Compound; System; Functional; Electronic permittivity; experiment
chalcopyrite copper gallium sulfide; on the r2SCAN structure; r²SCAN with independent particles and G0W0's gap; 7.14; electronic permittivity = 6.15 (298 K)